When trigonal KHf2N3 (space group #164) is calculated with DFT-r2SCAN, the E_form is -1.70 eV per atom.